crystal  space group  case  theory  remark  result
monoclinic hafnium oxide  -  defect pair of a N interstitial defect and a F dopant on an O site  PBE0  F_O–N_i(-2) can rearrange into a lower defect; F_O–N_i can rearrange into a lower defect; N_i(-3) can rearrange into a lower defect; the host may rearrange around N_i(-3); N_i can rearrange into a lower defect  pair binding energy for (F$_{\mathrm{O}}$-N$_{\mathrm{i}}$)[-2] from F$_{\mathrm{O}}$[+1] + N$_{\mathrm{i}}$[-3] (isolated defects minus complex) 1.49 eV
β-Si3N4  P63/m  Al on Si's site next to O on N's site  PBE0  -  pair binding energy for (Al$_{\mathrm{Si}}$-O$_{\mathrm{N}}$)[0] from Al$_{\mathrm{Si}}$[-1] + O$_{\mathrm{N}}$[+1] (isolated defects minus complex) 1.34 eV
A-type lanthanum oxide  -  defect pair of a Si dopant on a La site and a Hf dopant on a La site  DFT (r2SCAN)  -  pair binding energy for (Hf$_{\mathrm{La}}$-Si$_{\mathrm{La}}$)[+2] from Hf$_{\mathrm{La}}$[+1] + Si$_{\mathrm{La}}$[+1] (isolated defects minus complex) 0.41 eV
monoclinic zirconia  -  defect pair of an Y dopant on a Zr site and a Ta dopant on a Zr site  hybrid DFT (HSE06)  -  pair binding energy for Fermi energy at mid-gap (isolated defects minus complex) 0.26 eV; pair binding energy for Fermi energy at the conduction band edge (isolated defects minus complex) 0.08 eV; pair binding energy for neutral pair from neutral constituents (isolated defects minus complex) 4.34 eV
ordered Hf$_{0.5}$Zr$_{0.5}$O$_{2}$  #7  defect pair of an Y dopant on a Zr site and a Sr dopant on a Hf site, ordered alloy phase  DFT (r2SCAN)  the host may rearrange around Sr_Hf–Y_Zr(0); the host may rearrange around Sr_Hf(+1)  pair binding energy for (Sr$_{\mathrm{Hf}}$-Y$_{\mathrm{Zr}}$)[0] from Sr$_{\mathrm{Hf}}$[+1] + Y$_{\mathrm{Zr}}$[-1] (isolated defects minus complex) 0.22 eV
wurtzite zinc oxide  -  defect pair of a vacancy on the O sublattice and a Na dopant on a Zn site  PBE0  a level of Na_Zn may be missing  pair binding energy for (Na$_{\mathrm{Zn}}$-V$_{\mathrm{O}}$)[+1] from Na$_{\mathrm{Zn}}$[-1] + V$_{\mathrm{O}}$[+2] (isolated defects minus complex) 1.32 eV; pair binding energy for (Na$_{\mathrm{Zn}}$-V$_{\mathrm{O}}$)[-1] from Na$_{\mathrm{Zn}}$[-1] + V$_{\mathrm{O}}$[0] (isolated defects minus complex) 0.24 eV
α-quartz silica  -  defect pair of the O self-interstitial and a H interstitial defect  hybrid DFT (HSE06)  -  pair binding energy for (H$_{\mathrm{i}}$-O$_{\mathrm{i}}$)[+1] from H$_{\mathrm{i}}$[+1] + O$_{\mathrm{i}}$[0] (isolated defects minus complex) 0.42 eV; pair binding energy for (H$_{\mathrm{i}}$-O$_{\mathrm{i}}$)[0] from H$_{\mathrm{i}}$[+1] + O$_{\mathrm{i}}$[-1] (isolated defects minus complex) 2.26 eV; pair binding energy for (H$_{\mathrm{i}}$-O$_{\mathrm{i}}$)[-1] from H$_{\mathrm{i}}$[+1] + O$_{\mathrm{i}}$[-2] (isolated defects minus complex) 4.05 eV
hexagonal gallium nitride  -  defect pair of a F interstitial defect and a Ca dopant on a Ga site  hybrid DFT (HSE06)  Ca_Ga–F_i(0) can rearrange into a lower defect; Ca_Ga–F_i can rearrange into a lower defect; F_i can rearrange into a lower defect  pair binding energy for (Ca$_{\mathrm{Ga}}$-F$_{\mathrm{i}}$)[0] from Ca$_{\mathrm{Ga}}$[-1] + F$_{\mathrm{i}}$[+1] (isolated defects minus complex) 0.96 eV
zinc-blende gallium phosphide  -  defect pair of a Te dopant on a P site and a Te dopant on a P site  hybrid DFT (HSE06)  the host may rearrange around Te_P–Te_P(0)  pair binding energy for (Te$_{\mathrm{P}}$-Te$_{\mathrm{P}}$)[0] from Te$_{\mathrm{P}}$[+1] + Te$_{\mathrm{P}}$[+1] + 2 e⁻ (isolated defects minus complex) 0.26 eV
h-boron nitride  -  defect pair of N on the B site and N on the B site  PBE0  -  pair binding energy for (N$_{\mathrm{B}}$-N$_{\mathrm{B}}$)[+2] from N$_{\mathrm{B}}$[+1] + N$_{\mathrm{B}}$[+1] (isolated defects minus complex) -1.19 eV; pair binding energy for (N$_{\mathrm{B}}$-N$_{\mathrm{B}}$)[+1] from N$_{\mathrm{B}}$[0] + N$_{\mathrm{B}}$[+1] (isolated defects minus complex) -0.11 eV; pair binding energy for (N$_{\mathrm{B}}$-N$_{\mathrm{B}}$)[0] from N$_{\mathrm{B}}$[0] + N$_{\mathrm{B}}$[0] (isolated defects minus complex) 0.08 eV
zinc-blende GaAs  F-43m  Si on Ga's site next to interstitial H  DFT (r2SCAN)  -  pair binding energy for (Si$_{\mathrm{Ga}}$-H$_{\mathrm{i}}$)[+2] from Si$_{\mathrm{Ga}}$[+1] + H$_{\mathrm{i}}$[+1] (isolated defects minus complex) -0.28 eV; pair binding energy for (Si$_{\mathrm{Ga}}$-H$_{\mathrm{i}}$)[0] from Si$_{\mathrm{Ga}}$[+1] + H$_{\mathrm{i}}$[-1] (isolated defects minus complex) 1.06 eV
c-indium oxide  -  defect pair of a F interstitial defect and a Zr dopant on an In site  hybrid DFT (HSE06)  F_i can rearrange into a lower defect  pair binding energy for Fermi energy at mid-gap (isolated defects minus complex) 0.78 eV; pair binding energy for Fermi energy at the conduction band edge (isolated defects minus complex) 0.78 eV; pair binding energy for neutral pair from neutral constituents (isolated defects minus complex) 2.39 eV
diamond cubic silicon  -  defect pair of substitutional In and substitutional Al  DFT (r2SCAN)  -  pair binding energy for (Al$_{\mathrm{Si}}$-In$_{\mathrm{Si}}$)[-2] from Al$_{\mathrm{Si}}$[-1] + In$_{\mathrm{Si}}$[-1] (isolated defects minus complex) -0.70 eV
sapphire (alumina)  -  defect pair of an Y dopant on an Al site and a C dopant on an Al site  hybrid DFT (HSE06)  the host may rearrange around C_Al–Y_Al(+3)  pair binding energy for Fermi energy at the valence band edge (isolated defects minus complex) 0.22 eV
zinc-blende InP  F-43m  Se on P's site next to a vacancy of P  DFT (r2SCAN)  -  pair binding energy for (Se$_{\mathrm{P}}$-V$_{\mathrm{P}}$)[+2] from Se$_{\mathrm{P}}$[+1] + V$_{\mathrm{P}}$[+1] (isolated defects minus complex) -0.07 eV
β-gallium oxide  -  defect pair of a C dopant on an O site and a Be dopant on a Ga site  PBE0  the host may rearrange around C_O(+2)  pair binding energy for (Be$_{\mathrm{Ga}}$-C$_{\mathrm{O}}$)[+1] from Be$_{\mathrm{Ga}}$[-1] + C$_{\mathrm{O}}$[+2] (isolated defects minus complex) 1.08 eV
cubic boron arsenide  #216  defect pair of a Si dopant on an As site and a Si dopant on an As site  hybrid DFT (HSE06)  -  pair binding energy for (Si$_{\mathrm{As}}$-Si$_{\mathrm{As}}$)[-1] from Si$_{\mathrm{As}}$[-1] + Si$_{\mathrm{As}}$[-1] + h⁺ (isolated defects minus complex) -0.08 eV; pair binding energy for (Si$_{\mathrm{As}}$-Si$_{\mathrm{As}}$)[-2] from Si$_{\mathrm{As}}$[-1] + Si$_{\mathrm{As}}$[-1] (isolated defects minus complex) -0.45 eV
hexagonal germanium dioxide  -  defect pair of a N dopant on an O site and a Hf dopant on a Ge site  hybrid DFT (HSE06)  the host may rearrange around Hf_Ge–N_O(+2); the host may rearrange around N_O(+2)  pair binding energy for (Hf$_{\mathrm{Ge}}$-N$_{\mathrm{O}}$)[+2] from Hf$_{\mathrm{Ge}}$[0] + N$_{\mathrm{O}}$[+2] (isolated defects minus complex) 0.76 eV
4H-silicon carbide  -  defect pair of a P dopant on a Si site and a N dopant on a C site  DFT (r2SCAN)  -  pair binding energy for (N$_{\mathrm{C}}$-P$_{\mathrm{Si}}$)[+2] from N$_{\mathrm{C}}$[+1] + P$_{\mathrm{Si}}$[+1] (isolated defects minus complex) -1.10 eV
wurtzite beryllium oxide  #186  oxygen divacancy  DFT (r2SCAN)  v_O–v_O(+4) may not be converged  pair binding energy for (V$_{\mathrm{O}}$-V$_{\mathrm{O}}$)[+4] from V$_{\mathrm{O}}$[+2] + V$_{\mathrm{O}}$[+2] (isolated defects minus complex) -2.25 eV
w-aluminum nitride  -  defect pair of a Zn dopant on an Al site and a Hf dopant on an Al site  hybrid DFT (HSE06)  -  pair binding energy for Fermi energy at the valence band edge (isolated defects minus complex) 0.03 eV; pair binding energy for Fermi energy at mid-gap (isolated defects minus complex) 0.65 eV; pair binding energy for Fermi energy at the conduction band edge (isolated defects minus complex) 0.06 eV; pair binding energy for neutral pair from neutral constituents (isolated defects minus complex) 4.69 eV
C-type yttrium oxide  -  defect pair of a N dopant on an O site and a N dopant on an O site  DFT (r2SCAN)  -  pair binding energy for (N$_{\mathrm{O}}$-N$_{\mathrm{O}}$)[+3] from N$_{\mathrm{O}}$[+1] + N$_{\mathrm{O}}$[+2] (isolated defects minus complex) 4.26 eV; pair binding energy for (N$_{\mathrm{O}}$-N$_{\mathrm{O}}$)[+2] from N$_{\mathrm{O}}$[0] + N$_{\mathrm{O}}$[+2] (isolated defects minus complex) 4.02 eV; pair binding energy for (N$_{\mathrm{O}}$-N$_{\mathrm{O}}$)[+1] from N$_{\mathrm{O}}$[0] + N$_{\mathrm{O}}$[+1] (isolated defects minus complex) 3.01 eV; pair binding energy for (N$_{\mathrm{O}}$-N$_{\mathrm{O}}$)[-2] from N$_{\mathrm{O}}$[-1] + N$_{\mathrm{O}}$[-1] (isolated defects minus complex) -0.29 eV
rhombohedral lanthanum aluminate  -  defect pair of a vacancy on the La sublattice and a Hf dopant on an Al site  PBE0  the host may rearrange around Hf_Al–v_La(0)  pair binding energy for (Hf$_{\mathrm{Al}}$-V$_{\mathrm{La}}$)[0] from Hf$_{\mathrm{Al}}$[+1] + V$_{\mathrm{La}}$[-1] (isolated defects minus complex) 0.69 eV
Cu2O  Pn-3m  Mg on Cu's site next to Zn on Cu's site  hybrid DFT (HSE06)  -  pair binding energy for (Mg$_{\mathrm{Cu}}$-Zn$_{\mathrm{Cu}}$)[+2] from Mg$_{\mathrm{Cu}}$[+1] + Zn$_{\mathrm{Cu}}$[+1] (isolated defects minus complex) -0.26 eV
zircon (ZrSiO$_{4}$)  -  defect pair of an Y dopant on a Zr site and a La dopant on a Zr site  PBE0  -  pair binding energy for (La$_{\mathrm{Zr}}$-Y$_{\mathrm{Zr}}$)[0] from La$_{\mathrm{Zr}}$[0] + Y$_{\mathrm{Zr}}$[0] (isolated defects minus complex) 0.21 eV; pair binding energy for (La$_{\mathrm{Zr}}$-Y$_{\mathrm{Zr}}$)[-1] from La$_{\mathrm{Zr}}$[0] + Y$_{\mathrm{Zr}}$[-1] (isolated defects minus complex) 0.03 eV; pair binding energy for (La$_{\mathrm{Zr}}$-Y$_{\mathrm{Zr}}$)[-2] from La$_{\mathrm{Zr}}$[-1] + Y$_{\mathrm{Zr}}$[-1] (isolated defects minus complex) -0.29 eV
IGZO  #10  defect pair of a vacancy on the In sublattice and Zn on the Ga site, ordered alloy phase  PBE0  the host may rearrange around Zn_Ga–v_In(-1); Zn_Ga–v_In can rearrange into a lower defect; the host may rearrange around v_In(0)  pair binding energy for (Zn$_{\mathrm{Ga}}$-V$_{\mathrm{In}}$)[-1] from Zn$_{\mathrm{Ga}}$[-1] + V$_{\mathrm{In}}$[0] (isolated defects minus complex) 0.31 eV
α-tin monoxide  #129  defect pair of a vacancy on the O sublattice and an In dopant on a Sn site  DFT (r2SCAN)  -  pair binding energy for (In$_{\mathrm{Sn}}$-V$_{\mathrm{O}}$)[+1] from In$_{\mathrm{Sn}}$[-1] + V$_{\mathrm{O}}$[+2] (isolated defects minus complex) 0.59 eV; pair binding energy for (In$_{\mathrm{Sn}}$-V$_{\mathrm{O}}$)[-1] from In$_{\mathrm{Sn}}$[-1] + V$_{\mathrm{O}}$[0] (isolated defects minus complex) 0.08 eV
zinc-blende gallium antimonide  -  defect pair of a H interstitial defect and Ga on the Sb site  DFT (r2SCAN)  -  pair binding energy for (Ga$_{\mathrm{Sb}}$-H$_{\mathrm{i}}$)[-1] from Ga$_{\mathrm{Sb}}$[-2] + H$_{\mathrm{i}}$[+1] (isolated defects minus complex) 1.37 eV
2H-tungsten disulfide  #194  tungsten–sulfur divacancy  hybrid DFT (HSE06)  -  pair binding energy for (V$_{\mathrm{S}}$-V$_{\mathrm{W}}$)[0] from V$_{\mathrm{S}}$[0] + V$_{\mathrm{W}}$[0] (isolated defects minus complex) 2.24 eV; pair binding energy for (V$_{\mathrm{S}}$-V$_{\mathrm{W}}$)[-2] from V$_{\mathrm{S}}$[0] + V$_{\mathrm{W}}$[-2] (isolated defects minus complex) 1.98 eV